Simulation summary

With vdW-DF2, we obtain for a (0001)-oriented surface of zirconium titanium germanide ZrTi6Ge4 in R-3m (14.0 Å thick) an average DOS within approximately ±0.2 eV of the Fermi level of 1.198 states/eV per atom.
Calculations on Te_Al in rhombohedral perovskite BiAlO3 (on 1 of 8 sublattice sites) with vdW-DF2 (remark: doubtful) yield a theoretical widest gap in the density of states around E_F of 1.025 eV.
With r2SCAN, we obtain for V_I^{0} in copper mercury iodide Cu2HgI4 in P-42m (supercell size: 28 atoms, reference: pure elements) an E_form of 1.64 eV.
With PBEsol, we obtain for a (100)-oriented slab of YRh2B2C (ca. 8 Å thick, outermost rhodium exchanged for copper) a workfunction of 4.15 eV.
Calculations on Ba9SrCa2 in P4/mmm with r2SCAN yield an average DOS within approximately ±0.4 eV of the Fermi level of 1.403 states/eV per atom.
Calculations on Br_i^{0} in KNaTeBr6 in P312 (27-atom host supercell) with r²SCAN+D3(BJ) yield a M_tot per cell of 1 μ_B and a highest spin magnetic moment among all atomic sites of 0.491 μ_B.
Calculations on V_Sc^{0} in intermetallic ScPd5In2 in I4/mmm (supercell size: 32 atoms, reference: pure elements) with PBEsol yield an E_form of 4.87 eV.
Calculations on the (010) surface of YGe2NbO6 in Amm2 (12.4 Å film) with PBEsol yield an electron affinity (EA) of 3.36 eV.